In₂AuAg₃Y₆ in I4mm, no. 107 / optB86b-vdW (remark: doubtful: it includes the strain energy of another functional's geometry) / mixing energy relative to Y₃Ag₂In and Y₃Au₂In in the P4/mmm structure: -2.283 meV/atom